Calculated properties

We ran harmonic transition-state theory on rev-vdW-DF2 on the reaction MoO2Cl2* → MoOCl2* + O* on Mo(110) precovered with 6.2 O per nm² (1.12 nm² cell) (remark: this method missed its lab check on clean surfaces' barriers; the layer rearranges into a higher form than its reference, and a lower one may exist) and found that its log10 of the reaction probability per collision from the gas (300 °C, if the layer doesn't block it) is 0.0. We ran harmonic transition-state theory on rev-vdW-DF2 on CH3OH* → CH2OH* + H* on ethylbenzene-precovered Ru(0001) (1.3 molecules/nm²) (1.59 nm² cell, PhEt: ethylbenzene) (remark: this method missed its lab check on clean surfaces' barriers; any barrier to entering the layer is left out) and found that its log10 of the reaction probability per collision from the gas (300 °C, if the layer doesn't block it) is -4.4.